Simulation summary

Compound; Symmetry; System; Functional; Vacuum work function [eV]
Sc7Ti2TaN10; C2/m; (102) surface; r2SCAN; 2.24
Os3Tc2C; P-3m1, #164; (10-10)-oriented surface; r2SCAN; 4.94
NbAlB4; P6/mmm; (0001) surface; PBEsol; 4.83
HgScHo; Pnma, #62; (101)-oriented surface; PBEsol; 3.39